DFT results

With PBE, we obtain for In2O3 (space group C2/m) a lowest q = 0 optical phonon frequency ν_opt (minus sign if imaginary) of 60.76 cm^-1.